DFT results

We ran PBEsol+DMFT on WMoRuPt (Pmmm) and found that its largest lasting moment of a d shell in the paramagnet is 0.079 μB, its largest instantaneous moment of a d shell is 1.749 μB and its mass enhancement of the quasiparticles is 1.089.
When Mg-site Li (Li_{Mg}) in CaMg2Au2 (I4/mmm) (1 in 10) is calculated with r2SCAN+SOC, the density of states within about 0.4 eV of the Fermi level is 0.395 states/eV per atom.
We ran r2SCAN on F substituting for O (site 3 of 3) in Mg3Pb3P2TeO14 (P321) (1 in 28) and found that its net spin moment of the cell is 1 μB and its largest spin moment on one atom is 0.183 μB.
We ran r2SCAN on Zn-site In (In_{Zn}) (8-fold site) in Ir2AuZn3 (C2/m) (1 in 12) and found that its lattice constant a is 4.250 Å, its lattice constant b is 12.82 Å, its lattice constant c is 3.173 Å, its mean distance from the doped site to its 8 nearest neighbours is 2.705 Å and its change in volume per atom is 2.308 %.
When Zr3TaAl2C2 (Cm) is calculated with HSE06 (remark: doubtful: it includes the strain energy of another functional's geometry), the formation energy is -0.78 eV per atom.
When neutral antisite C on the Si sublattice (C_{Si}) in TaSiC2 (P-4m2) (32-atom cell) is calculated with r2SCAN, the mean outward shift of the defect site's first shell of neighbours is -0.256 Å and the largest shift of a host atom is 0.364 Å.
When BaMn3As3 (P63/m) is calculated with PBEsol, the net magnetic moment is 0.17 μB per atom.
We ran MACE-MPA-0 (machine-learned potential) on layered LiRhO2 and found that its volume is 9.8 Å³ per atom.
When NbW4S10 (Cm) is calculated with LDA, the density of states within about 0.4 eV of the Fermi level is 0.247 states/eV per atom.
We ran HSE06 on the neutral K vacancy (V_{K}) in KYO2 (P63/mmc) (32-atom cell) and found that its calculated widest gap near the Fermi level is 5.339 eV, its calculated gap between filled and empty levels is 0.000 eV, its net spin moment of the cell is 1 μB and its largest spin moment on one atom is 0.086 μB.
When Cs2GeF2Br3Cl (Fmm2) is calculated with rMS-RPBEl (remark: doubtful: it includes the strain energy of another functional's geometry), the energy of mixing from Cs2GeF2Cl4 and Cs2GeF2Br4 in the I4/mmm structure is 1.024 meV/atom.
When Te-site Cl (Cl_{Te}) in kotulskite (palladium monotelluride) (1 in 16) is calculated with LDA, the density of states within about 0.4 eV of the Fermi level is 0.537 states/eV per atom.